First-principles data

At the BLYP level, the (100) face of orthorhombic RuPdGeSi (Pmn2$_1$) (9.4-Å-thick slab) shows a work function φ of 4.2 eV.